First-principles data

compound, symmetry, system, functional, remark, result
HfO2, Pca21, "In on Hf's site, charge 0, spin 1/2, about C1 symmetry, nucleus: O with 3 Hf at 2.05 to 2.15 Å, 4.92 Å from the atom with the most spin", HSE06, "a lower, rearranged state exists; the electron may be partly the host's own", p contribution to the site's PAW-sphere spin magnetisation 0.020 electrons
monoclinic O2Zr, -, "Rh-on-Zr substitution (Rh_Zr), charge -2, spin 1/2, about C1 symmetry, nucleus: O with 3 Zr at 2.08 to 2.16 Å, 2.56 Å from the atom with the most spin", HSE06, this charge is never the stable one, p contribution to the site's PAW-sphere spin magnetisation 0.020 electrons
zincite (OZn), -, "N–Ga defect pair (N_O–Ga_Zn), charge +1, spin 1/2, about Cs symmetry, nucleus: O with 4 Zn at 1.97 to 1.99 Å, 3.13 Å from the atom with the most spin, mean of 2 alike", HSE06, -, p contribution to the site's PAW-sphere spin magnetisation 0.034 electrons
sinoite (N2OSi2), -, "Ni-on-Si substitution (Ni_Si), charge 0, spin 2, about C1 symmetry, nucleus: N with 2 Si at 1.75 to 1.76 Å and 1 Ni at 1.90 Å, 1.9 Å from the atom with the most spin", HSE06, -, p contribution to the site's PAW-sphere spin magnetisation 0.564 electrons
wurtzite GaN, P63mc, "Fe on Ga's site next to In on Ga's site, charge +1, spin 2, about Cs symmetry, nucleus: N with 1 Fe at 1.94 Å and 3 Ga at 1.98 to 1.99 Å, 1.94 Å from the atom with the most spin", HSE06, -, p contribution to the site's PAW-sphere spin magnetisation 0.048 electrons
α-Al2O3, R-3c, "H–Hf defect pair (H_i–Hf_Al), charge -1, spin 1/2, about C1 symmetry, nucleus: O with 4 Al at 1.84 to 1.98 Å, 3.2 Å from the atom with the most spin", HSE06, -, p contribution to the site's PAW-sphere spin magnetisation 0.007 electrons
hexagonal La2O3, P-3m1, "H–Sr defect pair (H_i–Sr_La), charge -1, spin 1/2, about Cs symmetry, nucleus: O with 3 La at 2.32 to 2.34 Å, 1 H at 2.47 Å and 1 Sr at 2.58 Å, 2.47 Å from the atom with the most spin", HSE06, this charge is never the stable one, p contribution to the site's PAW-sphere spin magnetisation 0.052 electrons
c-In2O3, -, "Zn–N defect pair (Zn_In–N_O), charge +1, spin 1/2, on the In site with 6 O at a mean 2.19 Å, about C1 symmetry, nucleus: N with 1 O at 1.37 Å and 2 In at 2.27 to 2.29 Å, part of the defect and with the most spin", HSE06, -, p contribution to the site's PAW-sphere spin magnetisation 0.450 electrons
HfO4Zr, Pc, "N–La defect pair (N_O–La_Hf), polar orthorhombic phase, Hf and Zr in alternate (001) planes, charge +1, spin 1/2, on the O site with 2 Hf and 2 Zr at a mean 2.19 Å, about C1 symmetry, nucleus: O with 2 Hf at 2.03 to 2.21 Å and 1 Zr at 2.13 Å, 2.64 Å from the atom with the most spin", HSE06, this charge is never the stable one, p contribution to the site's PAW-sphere spin magnetisation 0.021 electrons
rutile GeO2, -, "N–N defect pair (N_O–N_O), charge +1, spin 1/2, about C1 symmetry, nucleus: N with 1 N at 1.44 Å and 3 Ge at 1.92 to 2.08 Å, part of the defect, 1.44 Å from the atom with the most spin", HSE06, this charge is never the stable one, p contribution to the site's PAW-sphere spin magnetisation 0.060 electrons
tetragonal HfO4Si, I4_1/amd, "Si–B defect pair (Si_Hf–B_Si), charge -2, spin 1/2, about Cs symmetry, nucleus: O with 1 B at 1.54 Å, 1 Si at 1.75 Å and 1 Hf at 2.20 Å, 1.75 Å from the atom with the most spin, mean of 2 alike", HSE06, -, p contribution to the site's PAW-sphere spin magnetisation 0.024 electrons
2H-AlN, -, "S–Ga defect pair (S_N–Ga_Al), charge 0, spin 1/2, about Cs symmetry, nucleus: N with 3 Al at 1.86 to 1.88 Å and 1 Ga at 1.97 Å, 1.97 Å from the atom with the most spin", HSE06, -, p contribution to the site's PAW-sphere spin magnetisation 0.035 electrons
monoclinic GaInO4Zn, P2/m, "Co-on-Ga substitution (Co_Ga), Ga and Zn ordered in rows, charge -1, spin 3/2, about Cs symmetry, nucleus: O with 1 Ga at 1.85 Å, 2 Zn at 1.96 Å and 1 Co at 2.26 Å, 2.26 Å from the atom with the most spin", HSE06, -, p contribution to the site's PAW-sphere spin magnetisation 0.025 electrons
β-Ga2O3, -, "vacancy–Be defect pair (Vac_Ga–Be_Ga), charge -1, spin 1/2, on the Ga site with 4 O at a mean 1.84 Å and the Ga site with 6 O at a mean 2.00 Å, about C1 symmetry, nucleus: O with 1 O at 1.30 Å and 1 Ga at 2.20 Å, with the most spin", HSE06, this charge is never the stable one; the ground state is unsure, p contribution to the site's PAW-sphere spin magnetisation 0.425 electrons
cubic O3Y2, -, "Co-on-Y substitution (Co_Y), charge +2, spin 3, on the Y site with 6 O at a mean 2.28 Å, about C1 symmetry, nucleus: O with 1 Co at 1.85 Å and 3 Y at 2.47 to 2.59 Å, 1.85 Å from the atom with the most spin", HSE06, "a lower, rearranged state exists", p contribution to the site's PAW-sphere spin magnetisation 0.353 electrons
anatase (O2Ti), -, "Sc-on-Ti substitution (Sc_Ti), charge 0, spin 1/2, about C2v symmetry, nucleus: Ti with 6 O at 1.83 to 2.09 Å, 2.09 Å from the atom with the most spin, mean of 2 alike", HSE06, "a lower, rearranged state exists", p contribution to the site's PAW-sphere spin magnetisation -0.003 electrons; d-orbital spin population in the atom's PAW sphere -0.021 electrons
antiferrodistortive O3SrTi, -, "vacancy–Al defect pair (Vac_O–Al_Ti), charge +2, spin 1/2, on the O site with 4 Sr and 2 Ti at a mean 2.49 Å, about C1 symmetry, nucleus: O with 1 Al at 1.85 Å, 1 Ti at 2.28 Å and 4 Sr at 2.70 to 2.93 Å, with the most spin, mean of 2 alike", HSE06, some of the distortion may be the host's own, p contribution to the site's PAW-sphere spin magnetisation 0.404 electrons
low quartz (O2Si), -, "Sn–P defect pair (Sn_Si–P_Si), charge 0, spin 1/2, about C1 symmetry, nucleus: O with 1 P at 1.49 Å and 1 Sn at 2.17 Å, 2.17 Å from the atom with the most spin", HSE06, -, p contribution to the site's PAW-sphere spin magnetisation 0.093 electrons
cassiterite (O2Sn), -, "Sb–Ga defect pair (Sb_Sn–Ga_Sn), charge +1, spin 1/2, about Cs symmetry, nucleus: O with 1 Ga at 1.99 Å and 2 Sn at 2.07 Å, 2.8 Å from the atom with the most spin, mean of 2 alike", HSE06, -, p contribution to the site's PAW-sphere spin magnetisation 0.022 electrons
MgO, Fm-3m, "F on O's site next to a vacancy of Mg, charge +2, spin 3/2, about C2v symmetry, nucleus: O with 5 Mg at 2.14 to 2.25 Å, with the most spin, mean of 2 alike", HSE06, "HSE06, which gave the structure, may spread the hole too far", p contribution to the site's PAW-sphere spin magnetisation 0.615 electrons
β-N4Si3, -, "Rh-on-Si substitution (Rh_Si), charge 0, spin 1/2, about Cs symmetry, nucleus: N with 2 Si at 1.69 to 1.71 Å and 1 Rh at 1.95 Å, 1.95 Å from the atom with the most spin, mean of 2 alike", HSE06, -, p contribution to the site's PAW-sphere spin magnetisation 0.054 electrons